First-principles data

Crystal  Method  Remark  Result
decomposition of adsorbed CH₃OH to adsorbed CH₂OH and adsorbed H on the nitrogen-terminated (10-11) face of ε-TaN  r2SCAN+rVV10//rev-vdW-DF2  the same calculation in rev-vdW-DF2 missed its lab check  reaction barrier measured from the adsorbed reactant 0.81 eV; energy of the activated complex relative to the reactant in the gas phase -0.85 eV
surface reaction Ru(PF₃)₃_ads → Ru(PF₃)₂_ads + PF₃_ads on RuAl(100), Al termination  RPBE//rev-vdW-DF2  the barrier may be too low, as DFT didn't follow the whole path  reaction barrier measured from the adsorbed reactant 1.22 eV